Q: What does RPBE//rev-vdW-DF2 give for the reaction Mo(cyclo[CCHCHCHCHCH])* → Mo* + cyclo[CCHCHCHCHCH]* on Mo(321) precovered with 7.2 C per nm² (1.11 nm² cell) (remark: the barrier may be far too high, as the path may not begin at the reactant's lowest pose; the surface itself rearranges)?
A: The transition-state destabilisation relative to the clean surface, both energies referenced to the gas (positive = less stable) is -0.58 eV.

Task: estimate the rev-vdW-DF2 result for the reaction HCOOH* → HCO* + OH* on Ru(0001) precovered with 1.9 (EtCp) per nm² (1.59 nm² cell) (remark: this method missed its lab check on clean surfaces' barriers; the clean surface's cell may differ in width).
Answer: transition-state destabilisation relative to the clean surface, both energies referenced to the gas (positive = less stable) 0.07 eV

Q: What does r²SCAN+rVV10//rev-vdW-DF2 give for the reaction Rh(acac)(cod)* → Rh(cyclo[CH2CH2CHCHCH2CHCHCH])(acac)* + H* on Rh(111) precovered with 10.2 Si per nm² (1.57 nm² cell, acac: acetylacetonate, cod: 1,5-cyclooctadiene) (remark: the same calculation in rev-vdW-DF2 missed its lab check on clean surfaces' barriers; the barrier may be far too high, as the path may not begin at the reactant's lowest pose; the surface itself rearranges; only an estimate, as no saddle converged; the slab's lower magnetic state isn't used; it binds differently on the clean surface)?
A: The transition-state destabilisation relative to the clean surface, both energies referenced to the gas (positive = less stable) is -0.27 eV.

Task: estimate the optB88-vdW//rev-vdW-DF2 result for the reaction Al(CH3)3* → Al(CH3)2* + CH3* on Al/Ni-terminated NiAl(110) precovered with 0.6 iPr-amd per nm² (1.64 nm² cell, iPr-amd: N,N'-diisopropylacetamidinate) (remark: the same calculation in rev-vdW-DF2 missed its lab check on clean surfaces' barriers; the clean surface's cell may differ in width).
Answer: transition-state destabilisation relative to the clean surface, both energies referenced to the gas (positive = less stable) -0.08 eV